r2SCAN gives cubic Al7Zr (space group Fm-3m, no. 225) a volume of 17 Å³/atom.

HSE12 predicts that Pd3Au (space group I4/mmm) (-2.25% biaxial strain in the (100) plane) has a volume of 16 Å³/atom.